DFT results

Within PBEsol, CuIrSc₂V₂ (P4/mmm) is found to have a cell volume per atom of 15.6 A^3/atom.

Within r²SCAN, AgF₂Na (P3m1) is found to have an electron band mass of 0.68 m₀.